DFT results

1. β1-trinickel silicide, neutral Ni monovacancy (V(Ni)): r2SCAN with the RPA's correction RPA-corrected vacancy formation energy of the least electronegative element 1.45 eV